Computed values

When FeCo4Ga5 (P4/mmm) is calculated with PBEsol, the lowest optical phonon frequency at Γ (imaginary shown as negative) is 82.00 cm-1.
We ran PET-MAD-S 1.6 (machine-learned potential) on HfPd4Au4 (I4/mmm) and found that its lowest optical phonon frequency at Γ (imaginary shown as negative) is 57.66 cm-1.
When FePd2Zn (P4/mmm) is calculated with SevenNet-l3i5 (machine-learned potential), the lowest optical phonon frequency at Γ (imaginary shown as negative) is 81.35 cm-1.
We ran PET-MAD-S 1.6 (machine-learned potential) on Ba2PtAl (R3m) and found that its lowest optical phonon frequency at Γ (imaginary shown as negative) is 49.82 cm-1.
We ran EAM (force field) on MgAg2Cu (I-4m2) and found that its lowest optical phonon frequency at Γ (imaginary shown as negative) is 114.4 cm-1.
When Mn4Al3 (I4/mmm) is calculated with r²SCAN, the lowest optical phonon frequency at Γ (imaginary shown as negative) is 150.7 cm-1.
We ran PBEsol on Fe2PdNi6 (C2/m) and found that its lowest optical phonon frequency at Γ (imaginary shown as negative) is 117.8 cm-1.
When MnCoPtGa (F-43m) is calculated with PET-OMat-S (machine-learned potential), the lowest optical phonon frequency at Γ (imaginary shown as negative) is 157.9 cm-1.
When SrMg5In2 (Immm) is calculated with PBEsol (remark: doubtful: it relaxed to a cell whose proportions differ from the given one's by over 8%), the lowest optical phonon frequency at Γ (imaginary shown as negative) is 62.62 cm-1.
When RuCo2Ag (P3m1) is calculated with SevenNet-0 (machine-learned potential), the lowest optical phonon frequency at Γ (imaginary shown as negative) is 54.51 cm-1.
When Hf3AuCu2Zn3 (P-62m) is calculated with PBEsol, the lowest optical phonon frequency at Γ (imaginary shown as negative) is 89.38 cm-1.
When Al2B3P4As (R3m) is calculated with MACE-MPA-0 (machine-learned potential), the lowest optical phonon frequency at Γ (imaginary shown as negative) is 73.10 cm-1.
When FeCoNi3 (Cmcm) is calculated with MEAM (force field), the lowest optical phonon frequency at Γ (imaginary shown as negative) is 118.2 cm-1.
We ran LDA on AgSO4 (I-4) and found that its lowest optical phonon frequency at Γ (imaginary shown as negative) is 31.55 cm-1.
We ran rVV10 on MgBi2F12 (P-1) and found that its lowest optical phonon frequency at Γ (imaginary shown as negative) is 62.86 cm-1.
We ran PET-OMat-S (machine-learned potential) on BeTlCl3 (C2/m) and found that its lowest optical phonon frequency at Γ (imaginary shown as negative) is 22.63 cm-1.